Simulation summary

When Cd on the Y site (Cd_Y) in SrYF5 (#15) (substitution level 1/4) is calculated with r²SCAN, the substitution energy is 11.18 eV.
When Cu3Al (10-10) (#194) (slab thickness = 8.9 Å) is calculated with GGA-PBEsol (remark: doubtful), the work function is 4.57 eV.
When P substituting for Si (next to 1 Al and 6 Mn) in Mn3Al2Si3 (P-1) (1 in 12) is calculated with GGA-PBEsol, the density of states within about 0.4 eV of the Fermi level is 0.597 states/eV per atom, the spin polarisation near the Fermi level is -40.22 %, the net spin moment of the cell is 9.87 μB and the largest spin moment on one atom is 1.124 μB.
When the (010) surface of Sr2Bi2O2S3 (C2/m) (7.9 Å film) is calculated with r²SCAN, the surface energy is 0.59 J/m2.
We ran MACE-MPA-0 (machine-learned potential) on Ga on the Si site (Ga_Si) (site 3 of 5) in Ge2Si5C5 (#156) (substitution level 1/20) and found that its substitution energy is -0.39 eV.
We ran GAM on Ru2Rh2NiAl5 (110) (#99) (slab thickness = 4.2 Å) and found that its work function is 4.64 eV.
We ran PBEsol+D3 on a neutral Ga interstitial (Ga_i) in GaAl5As4Sb2 (#3) (relative to the pure elements, supercell of 24 atoms) (remark: doubtful: it includes the strain energy of another functional's geometry) and found that its formation energy is 1.96 eV.
We ran MACE-MPA-0 (machine-learned potential) on Ta2Pd18InGa3 (I4/mmm) and found that its bulk modulus is 169 GPa.
We ran r²SCAN on a neutral vacant Zr site (Va_Zr) in ScZr2Al (#123) (32 atoms per supercell) and found that its density of states within about 0.4 eV of the Fermi level is 0.988 states/eV per atom.
When Sc substituting for Zr in Cs2ZrO3 (Cmcm) (1 in 6) is calculated with HSE, the computed widest gap near the Fermi level is 3.637 eV, the computed gap between filled and empty levels is 1.599 eV, the net spin moment of the cell is 1 μB and the largest spin moment on one atom is 0.842 μB.
We ran AM05 on CdHgZn2S4 (#6) and found that its computed widest gap near the Fermi level is 0.937 eV and its computed gap between filled and empty levels is 0.937 eV.
We ran HISS on RhPt2 (001) (#141) (slab thickness = 11.6 Å) (remark: doubtful: it includes the strain energy of another functional's geometry) and found that its surface energy is 2.57 J/m2.
We ran GGA-PBEsol on a neutral vacant Ti site (Va_Ti) (site 1 of 2) in ZrTi2VN4 (#22) (relative to the pure elements, supercell of 32 atoms) and found that its formation energy is 3.28 eV.
When Hf2FeIn (#123) is calculated with GGA-PBEsol, the bulk modulus is 127 GPa.
We ran r²SCAN on the (110) surface of Ag2O3 (Fdd2) (16.2 Å film) and found that its computed band gap is 0.23 eV.
When Pt2CuIn4 (#166) is calculated with HSEsol, the density of states within about 0.2 eV of the Fermi level is 0.377 states/eV per atom.
When Fe4CoAl2 (0001) (#166) (slab thickness = 5.8 Å) is calculated with PBEsol+SOC, the surface energy is 3.13 J/m2.
When a neutral Hg vacancy (site 1 of 3) in Hg3Zn5S6Se2 (P3m1) (48-atom cell) is calculated with DFT-LDA, the net spin moment of the cell is 0.001 μB and the largest spin moment on one atom is 0.000 μB.
We ran DFT-LDA on MgLa14Bi (#123) and found that its density of states within about 0.4 eV of the Fermi level is 1.475 states/eV per atom.
When a (10-10) slab of AuPd2InSn2 (approximately 12 Å thick, indexed in the ordered unit cell, with Bi on the outermost Sn sites) is calculated with vdW-DF2, the work function is 4.50 eV.
When NiSn (#194) is calculated with r²SCAN, the lattice constant a is 3.946 Å, the lattice constant c is 5.043 Å, the density is 8.666 g/cm³, the mean distance to the nearest neighbour is 2.562 Å and the shortest distance between two atoms is 2.521 Å. Experiment gives it a = 4.048, c = 5.123 Å (NiAs type, 298 K).
We ran HSE12 on AgCu3 (110) (#123) (slab thickness = 7.6 Å) and found that its computed band gap is 0.00 eV.
When Ag2SnS2Se (100) (#36) (slab thickness = 12.2 Å) is calculated with vdW-DF3-opt1, the electron affinity is 4.67 eV.
We ran HSE on Cs2OsCl5Br (100) (#107) (slab thickness = 7.3 Å) and found that its magnetic moment is 0.22 μB/atom.
We ran HSE06+D3 on a free-standing 2D crystal of InGaSe2 (#51) (2-layer-thick film) and found that its mean distance to the nearest neighbour is 2.512 Å, its height between the outermost atoms is 13.73 Å and its mean spacing of the layers is 8.478 Å.
When BaCa2Ag3O6 (C2/m) is calculated with r²SCAN, the volume is 14.6 Å³/atom.
When Cl on the C site (Cl_C) (next to 3 Hf, 1 Nb and 2 V) in VHf2NbC4 (#2) (substitution level 1/16) is calculated with r2SCAN+SOC, the density of states within about 0.4 eV of the Fermi level is 0.291 states/eV per atom.
We ran DFT-LDA on ScCoH3 (100) (#63) (slab thickness = 3.4 Å) and found that its electron affinity is 2.73 eV.
We ran SevenNet-l3i5 (machine-learned potential) on a neutral vacant Si site (Va_Si) (site 5 of 7) in Si15C (#35) (silicon-rich, 32 atoms/cell) (remark: doubtful: a label or description may not fit the structure that was computed) and found that its formation energy is 1.85 eV.
We ran GGA-PBEsol on CaLa2Zn (#71) and found that its volume is 29.8 Å³/atom.
We ran PET-OMat-S (machine-learned potential) on Ca4PdAu2Ag (#166) and found that its volume is 24.1 Å³/atom.
When Ni5Si (10-10) (#189) (slab thickness = 11.0 Å) is calculated with r²SCAN, the density of states within about 0.2 eV of the Fermi level is 1.568 states/eV per atom.